DFT results

crystal, symmetry, case, functional, remark, volume [Å³ per atom]
La2InGa intermetallic, No. 123, -, r2SCAN, -, 28.8
Sr2Cu3O5, Cmmm, -1.6% uniaxial strain along [100], SevenNet-0 (machine-learned potential), -, 13.5
Nb6WSi (niobium tungsten silicide), No. 200, -, SevenNet-0 (machine-learned potential), -, 17.5
BaPdF5 (barium palladium fluoride), No. 71, -0.5% equibiaxial strain in (001), r2SCAN, -, 18.6
W3Pt intermetallic, No. 223, -, PET-OMAD-S (machine-learned potential), -, 15.5
NiCu6Zn intermetallic, No. 123, -, r2SCAN, -, 11.5
Hg6S2SeTe3, No. 156, -, r2SCAN, doubtful, 31.4
TaPt2Ni intermetallic, No. 139, +2% [001] uniaxial strain, EAM (force field), doubtful: it relaxed to a cell whose proportions differ from the given one's by over 8%, 14.5
AlRhH6 (aluminum rhodium hydride), No. 166, -, PET-OMat-S (machine-learned potential), -, 6.9
RuCu2Al4 intermetallic, No. 65, -, HSE06, -, 14.4
V5Se4 (vanadium selenide), No. 87, -, MACE-MPA-0 (machine-learned potential), -, 16.0
ZrTiPd2Si2 (zirconium titanium palladium silicide), No. 115, "ordered, space group P-4m2, 100% unlike pairs", PET-OMat-S (machine-learned potential), -, 17.9